## TaNbVN3 [Pm], +2.4% equibiaxial strain in (100)
r2SCAN results
average DOS within approximately ±0.4 eV of the Fermi level: 0.106 states/eV per atom
E(ε) − E(0): 26.86 meV atom⁻¹
average in-plane normal stress (+ tensile, − compressive): 17.34 GPa

## TiNb5CN5 [P3m1], at 8 gigapascals
r2SCAN results
average DOS within approximately ±0.4 eV of the Fermi level: 0.410 states/eV per atom

## Ti5HfCN5 [P3m1]
PBE results
average DOS within approximately ±0.4 eV of the Fermi level: 0.367 states/eV per atom

## vanadium dioxide [I4/m]
PBE results
average DOS within approximately ±0.4 eV of the Fermi level: 0.472 states/eV per atom
spin polarization ratio near the Fermi energy: 96.66 %
highest spin moment of any atom: 1.032 μB
total energy with respect to the Pnma structure: 20.73 meV atom⁻¹

## ordered Hf0.5Ti0.5N [P3m1]
PBE results
average DOS within approximately ±0.4 eV of the Fermi level: 0.375 states/eV per atom

## WNb3Se7Te [P3m1]
PBE+D3(BJ) results
remark: doubtful
average DOS within approximately ±0.4 eV of the Fermi level: 0.596 states/eV per atom

## Ti6AgAu [I4/mmm]
r2SCAN results
average DOS within approximately ±0.4 eV of the Fermi level: 1.249 states/eV per atom
spin polarization ratio near the Fermi energy: 11.64 %
highest spin moment of any atom: 0.620 μB

## WTi2ReS8 [P-6m2], +1.6% biaxial strain in the (0001) plane
LDA results
remark: doubtful: the average over energy may be far from the value at the Fermi level itself, and can even change the other way
average DOS within approximately ±0.4 eV of the Fermi level: 0.383 states/eV per atom

## Ag9InSnBi [P3m1], +1% equibiaxial strain in (0001)
PBE results
average DOS within approximately ±0.4 eV of the Fermi level: 0.335 states/eV per atom
E(ε) − E(0): 0.944 meV atom⁻¹
average in-plane normal stress (+ tensile, − compressive): 0.840 GPa

## Ti5V2C2N5 [R3m]
rev-vdW-DF2 results
average DOS within approximately ±0.4 eV of the Fermi level: 0.453 states/eV per atom

## indium [R-3m]
PBEsol results
average DOS within approximately ±0.4 eV of the Fermi level: 0.428 states/eV per atom

## Ta2TiCN2 [Cm]
SCAN results
average DOS within approximately ±0.4 eV of the Fermi level: 0.359 states/eV per atom